DFT results

K5Mo11O31 in P2
functional: r2SCAN+U
E_f: -2.03 eV/atom

TlInSb2O8 in Imm2
functional: r2SCAN+rVV10
E_f: -1.49 eV/atom